DFT results

Formula & Space group & Method & Result \\
\hline
Cs2BaPbV2O8 & P21 & r2SCAN & density 5.20 g/cm³; energy above competing phases 16 meV/atom; cohesive energy 5.26 eV/atom \\
Ca$_3$CdO$_4$ & Pm-3m, no. 221 & r2SCAN & electronic permittivity by r2SCAN 4.06 \\